Calculated properties

Within revPBE+D3, ZnHgS2 (P-4m2) (remark: doubtful: it includes the strain energy of another functional's geometry) is found to have a ΔH$_{mix}$ relative to HgS (F$\bar{4}$3m) and ZnS (F$\bar{4}$3m) of 15.80 meV per atom.